zinc-blende ZnS, +1.6% strain applied along the [111] axis | GW (G0W0@PBE) | theoretical direct gap Eg,dir: 3.248 eV; vs experimental value: unstrained ZnS (sphalerite, F-43m): band gap = 3.6 eV (at Γ)
cubic titanium orthosilicate in No. 216 | PBEsol+U | theoretical direct gap Eg,dir: 4.477 eV
aluminum triiodide, 2D sheet, in-plane εxx = εyy = +1% | PBE | theoretical direct gap Eg,dir: 2.494 eV
monoclinic Pb3GeO4 in No. 8, lattice parameters set to Sn3GeO4 values | r2SCAN+rVV10 | theoretical direct gap Eg,dir: 1.905 eV